Crystal	Space group	System	Method	Remark	Result
the gas-phase dissociative ionization e⁻ + Se(NMe2)(OH) → Se(OH) + NMe2⁺ + 2 e⁻	-	-	PBE0-D3(BJ)//ωB97X-D3(BJ)	not checked against measurements; a ground state's spin is unsure; the ion is taken intact, though it has a lower isomer	reaction threshold energy from thermochemistry at 0 K 10.86 eV
Co at the Σ7 (0001) twist grain boundary in hcp Ru	-	substituting for Ru, 2.26 solute atoms per nm²	DFT (r2SCAN)	-	d<sub>min</sub>(Co-Ru) 2.42 Å; Co solute Bader net charge 0.23 e; solute-induced expansion normal to the boundary (relative to the clean boundary) -0.03 Å
alpha-quartz SiO<sub>2</sub>	-	interstitial platinum, total spin moment of 1 μB in the -1 charge state and 0 μB in the -2 charge state, with a metastable structure in the -1 charge state	HISS	one charge is never the lowest (negative U); such values missed their lab check	emission linewidth at 0 K for electron capture by the -1 charge state 0.54 eV; emission linewidth at 0 K for hole capture by the -2 charge state 0.52 eV
wurtzite AlN	-	defect pair of oxygen replacing nitrogen and gallium replacing aluminum, lowest-energy configuration for each charge state	DD-r2SCAN	not checked against measurements	relaxation volume of the defect with charge +1, electron chemical potential at the VBM 1.1 Å3; charge-state +1 relaxation volume, Fermi level pinned to the conduction band edge 8.1 Å3; slope of defect formation energy vs. (001) biaxial tensile strain, charge state +1, Fermi level at VBM 85 meV/%; minimum ∂E<sub>form</sub>/∂ε over orientations, uniaxial tension along [100] with lateral relaxation, charge state +1, Fermi level at E<sub>v</sub> 29 meV/%; formation energy change per unit tensile strain under [100] uniaxial stress, highest value over orientations, q = +1, E<sub>F</sub> at the valence band maximum 33 meV/%
4H-SiC	-	interstitial titanium	G₀W₀@r2SCAN + r2SCAN relaxation energies	a lower state may be missing; less sure for a partly filled d or f shell; an unsure finite-size correction; the host's gap may be too narrow; not converged with the cell's size; not checked against measurements	(+3/+4) transition level above the valence band 0.52 eV
polar orthorhombic (Pca21) ZrO2 with Ce on 3.12% of the cation sites	-	stress-free, one quasi-random Zr31CeO64 cell	DFT (LDA)	not checked against measurements	average high-frequency dielectric constant ε<sub>∞</sub> 5.58
bare Mo(110)	-	one impact of a neutral 25 eV H atom, incident along the normal, aimed at a point 0.1 Å from the highest Mo atom, on a line that passes 0.10 Å from Mo at the top and 1.47 Å from Mo 2.1 Å below the top, slab at 0 K, depths below the host's highest atom, negative above it	r2SCAN molecular dynamics	one trajectory, not a mean; leaves out the loss to the electrons, which may be larger	slab kinetic energy at 0.1 fs 0.00 eV; slab kinetic energy at 1 fs 0.00 eV; slab kinetic energy at 1.9 fs 0.00 eV; slab kinetic energy at 2.8 fs 0.02 eV; slab kinetic energy at 3.4 fs 0.26 eV; slab kinetic energy at 4.3 fs 0.97 eV
ZrO<sub>2</sub>	Pca2<sub>1</sub>	carbon replacing zirconium	DFT (r2SCAN)	-	minimum C–O interatomic distance in charge state 0 1.28 Å; magnitude of the C displacement from its lattice site for defect charge 0 1.28 Å; minimum C–O interatomic distance in charge state -2 1.29 Å; magnitude of the C displacement from its lattice site for defect charge -2 1.64 Å
a-In–Ga–Zn–O with cation ratio In:Ga:Zn = 3:1:1	-	O atom (bonded to 2 In and 2 Zn; 3.45 Å from the defect) at interstitial H (charge -1; as a hydroxyl; nearest metals In at 2.5 Å, In at 2.6 Å, In at 2.7 Å, Zn at 2.8 Å and In at 2.8 Å)	DFT (r2SCAN)	not checked against measurements; a learned potential made the glass; metals trap two of the electrons, and in HSE06 such forms are almost never as stable as charge +1; includes a lasting rearrangement of the glass; without the cell's charged background, about 0.2 eV higher per unit of positive charge; with the core hole its sign may differ	initial-state O 1s core-level shift (CLS) from the mean O binding energy in the defect-free film 0.16 eV; initial-state O 1s core-level binding energy shift relative to the same atom in the defect-free structure 0.41 eV
F interstitial in a TiN(001)/monoclinic ZrO<sub>2</sub>(010)/TiN(001) stack containing 5.5 additional O per nm²	-	9.2×10¹³ defects/cm² in monoclinic ZrO<sub>2</sub>, 10.8 Å from the electrode's outermost atomic layer at interface 1	DFT (r2SCAN)	one site in one model	charge state q(E<sub>F</sub> = E<sub>F</sub>,electrode) -1 e; number of electrons the electrode gains from the defect, from Bader analysis -0.34; net Bader charge of the F atom -0.80 e; F–Zr bond length, the shortest bond of the F atom 2.19 Å
the reaction CH3CH* → CH3* + CH* on Al/Rh-terminated RhAl(110)	-	-	harmonic transition-state theory on optB88-vdW//rev-vdW-DF2	the same calculation in rev-vdW-DF2 missed its lab check on barriers	log10(k<sub>f</sub>/s⁻¹) at 200 °C -0.3; log10(k<sub>f</sub>/s⁻¹) at 300 °C 2.1; log10(k<sub>f</sub>/s⁻¹) at 400 °C 3.8; log10 of the reverse rate constant in s⁻¹ at 300 °C, per site at unit coverages 4.8
clean Si(001)-(2×1) with its surface layer replaced by Ge	-	neutral As atom on Si's site, surface cell area 2.36 nm²	RPBE//r2SCAN+rVV10	r2SCAN+rVV10 missed its lab check; may include the trapping of the dopant's carrier	layer-9-to-layer-2 segregation energy, negative values favour segregation -0.50 eV; segregation energy from the ninth to the third atomic layer (between the dimer rows), negative if favourable -0.16 eV; third-layer segregation energy under a dimer row, referenced to the ninth layer, negative if favourable -0.26 eV; energy change on moving the atom from the ninth to the fourth layer, between dimer rows -0.17 eV; ΔE<sub>seg</sub> (L9 → L4, sub-dimer-row site), <0 favourable -0.29 eV; segregation energy from layer 9 to layer 6, negative if favorable -0.11 eV